Simulation summary

Formula  Space group  Case  Functional  Remark  Result
low quartz (SiO2)  -  Mg–Na defect pair (Mg_Si–Na_i), lowest-energy configuration for each charge state  HSEsol  not checked against measurements  trap level E_t − E_v (0/−) 2.21 eV
non-crystalline In–Ga–Zn oxide with [In]:[Ga]:[Zn] = 2:3:1  -  O atom (bonded to 1 In and 2 Ga; to 2 In and 2 Ga without the defect; 2.29 Å from the defect) at an O vacancy holding one H (charge +1; as H on metal; the missing O was bonded to 2 In and 2 Ga; nearest metals Ga at 1.9 Å, Ga at 2.4 Å, In at 2.4 Å, In at 2.8 Å and In at 3.4 Å)  r2SCAN  such values missed their lab check; a learned potential made the glass  oxygen-17 quadrupolar coupling C_Q 5.64 MHz; EFG tensor asymmetry 0.42
cubic NiAl  No. 221  substitutional Cd on the Al site (Cd_Al), chemical potentials bounded by the elemental phases or spontaneous vacancy formation, competing compounds not considered  RPBE on r2SCAN geometries  not checked against measurements  dissolution energy of Cd from bulk Cd (Ni-rich) 0.50 eV; dissolution energy of Cd from bulk Cd (Al-rich) 1.54 eV
otherwise H-covered Si(110)  -  band of the Si-H stretch of SiH bonded to three Si (2 modes per cell) beside the reacting site before the step SiH3Cl(g) → SiH3* + Cl* (at two bonded surface atoms (bare Si and bare Si)), 1.3 nm² cell  rev-vdW-DF2  -  mean bond distance of the stretching bonds 1.507 Å
amorphous In-Zn oxide (In:Zn = 2:1)  -  O atom (bonded to 2 In and 2 Zn; 3.52 Å from the defect) at interstitial H (charge +1; as a hydroxyl; nearest metals Zn at 2.4 Å, In at 2.6 Å, Zn at 2.8 Å, In at 2.9 Å and In at 2.9 Å)  LAK on r2SCAN geometries  such values missed their lab check; a learned potential made the glass  oxygen-17 quadrupolar coupling C_Q 1.43 MHz
adsorbate-free Ta (110) facet  -  C atom (bonded to H and 2 C, and to Ta of the surface; one of 2 alike) of intact adsorbed HfCp(NMe2)3, coverage 0.81 × 10¹⁴ cm⁻²  r2SCAN ΔSCF on r2SCAN+rVV10 geometries  its lab check passed, but had no case like this; partly dissociated, with a bond stretched by over 18%  C 1s core-level binding energy (CLBE, Fermi-level reference, aligned to one measured peak) 284.64 eV
F/a-HfO2 at 6.7 F atoms nm⁻²  -  surface O atom (bonded to 3 Hf, and to B of the adsorbate; 3.0 Å below the adsorbate-free surface's top heavy atom) beside intact adsorbed BCl3, coverage 0.84 × 10¹⁴ cm⁻²  HSE06 ΔSCF on r2SCAN+rVV10 geometries  its lab check passed, but had no case like this; one small patch, and a learned potential made the glass; the surface is metastable, as it has a lower form  O 1s BE (vs. E_vac of the adsorbate-free surface, one-point calibration to experiment) 537.45 eV; O 1s relative binding energy (substrate line set to zero) 1.82 eV
Mo(N(CH3)2)4* -> Mo(CH3NCH2)(N(CH3)2)3* + H* on Mo(110) with 9.1×10¹⁴ CO cm⁻² preadsorbed  -  in-plane cell area 1.75 nm²  optB88-vdW//rev-vdW-DF2  the same calculation in rev-vdW-DF2 missed its lab check on clean surfaces' barriers  energy barrier for the surface reaction from the adsorbed initial state 0.38 eV
non-crystalline In–Ga–Zn oxide with [In]:[Ga]:[Zn] = 1:4:1  -  In atom (neighbours O at 2.12, 2.12, 2.50, 2.58 and 2.65 Å; H at 2.02 Å; nearest metal Ga at 3.03 Å; 1.86 Å from the defect) with the most spin in its sphere at an O vacancy holding one H (charge 0; as H on metal; the missing O was bonded to 1 In, 1 Ga and 1 Zn; nearest metals In at 1.9 Å, Ga at 1.9 Å, Zn at 2.3 Å, Ga at 3.5 Å and Ga at 3.7 Å)  LAK on r2SCAN geometries  not checked against measurements; a learned potential made the glass; it may ionize in a larger cell; the isotropic part lacks core polarization; this form is never the stable one in HSE06  a_iso(¹¹⁵In) 6061 MHz; A_min(¹¹⁵In) (hyperfine principal value of smallest magnitude) 6022 MHz; principal ¹¹⁵In hyperfine coupling constant of intermediate magnitude 6023 MHz; A_max(¹¹⁵In) (hyperfine principal value of largest magnitude) 6137 MHz
interstitial F in amorphous In-Ga-Zn oxide (In:Ga:Zn = 4:1:1)  -  at a site where it rests at charge -1 as a fluoride ion, with F bonded to In at 2.15 Å, In at 2.16 Å, Zn at 2.48 Å, Fermi level at the conduction band minimum, against ½F2  HSE06 (relaxed in HSE06)  a learned potential made the glass; not checked against measurements; one site in one model; includes a lasting rearrangement of the glass  defect formation energy, q = -1 -3.14 eV
electron-impact fragmentation of VCl3(NiPr2) gas into a rearranged VCl2(NiPr2)⁺ cation and the atomic anion Cl⁻  -  -  ωB97M-V//ωB97X-D3(BJ)  not checked against measurements; a ground state's spin is unsure  0 K thermochemical limit for the reaction 7.40 eV
monoclinic ZrO2  P21/c  C on O's site next to Y on Zr's site, in its lowest form at each charge  r2SCAN  the supercell may bias an open shell's anisotropy; not checked against measurements  slope of the defect formation energy versus biaxial strain in the (001) plane (tensile positive) for charge state 0 -224 meV/%; ∂E_form/∂ε for [100] uniaxial loading with free lateral relaxation, tensile strain positive, charge 0 -107 meV/%